Computed values

* UZrC2 (R-3m, No. 166): r2SCAN depth of absorption at 30.4 nm by TDDFT 11.0 nm, depth of absorption at 58.4 nm by TDDFT 11.0 nm, reflectance at 30.4 nm by TDDFT 4.3 %, reflectance at 58.4 nm by TDDFT 9.5 %
* OsGa(111) slab (Pm-3m, No. 221): r2SCAN surface energy 1.73 J/m²